Simulation summary

crystal, case, functional, Pd-Pd bond length (min) [Å], max. Pd-Pd bond distance [Å], surface–adsorbate Pd–C bond length [Å]
bare Pd(111), "surface Pd atom (bonded to 9 Pd, and to C of the adsorbate; 0.2 Å above the adsorbate-free surface's top heavy atom) beside intact adsorbed pyridine, coverage 0.95 per nm²", r2SCAN+rVV10, 2.76, 2.86, 2.19